Q: What does PBEsol+D3 give for K2AuH5 (No. 107)?
A: The formation energy per atom is -0.16 eV per atom.

Q: What does PBEsol give for In4Co (No. 139)?
A: The formation energy per atom is 0.11 eV per atom.

Q: What does PBEsol give for NbPtNi4 (No. 216)?
A: The formation energy per atom is -0.39 eV per atom.

Task: estimate the PBEsol result for Lu2TeSeH2 (No. 187) (SL with (m, n) = (2, 2)).
Answer: formation energy per atom -1.26 eV per atom

Task: estimate the PBEsol result for Y2LuAlO6 (R-3).
Answer: formation energy per atom -3.41 eV per atom

Q: What does SCAN+rVV10 give for HgAlTlSnBr4 (No. 8) (remark: doubtful: it includes the strain energy of another functional's geometry)?
A: The formation energy per atom is -0.71 eV per atom.

Q: What does PET-OMat-S (machine-learned potential) give for Sc4AlGa3 (No. 8)?
A: The formation energy per atom is -0.54 eV per atom.

Task: estimate the r²SCAN result for Ti3Co2Cu (No. 123).
Answer: formation energy per atom -0.30 eV per atom

Task: estimate the AM05 result for Ag2InAlSe4 (No. 82) (remark: doubtful: it includes the strain energy of another functional's geometry).
Answer: formation energy per atom -0.46 eV per atom

Q: What does HSE06 give for Mg2WAu3 (No. 123) (remark: doubtful: it includes the strain energy of another functional's geometry)?
A: The formation energy per atom is -0.10 eV per atom.

Task: estimate the r²SCAN result for SnGe3SeTe3 (No. 160) (remark: doubtful: it includes the strain energy of another functional's geometry).
Answer: formation energy per atom -0.08 eV per atom

Task: estimate the PET-OMat-S (machine-learned potential) result for YRu2RhB2 (No. 65).
Answer: formation energy per atom -0.56 eV per atom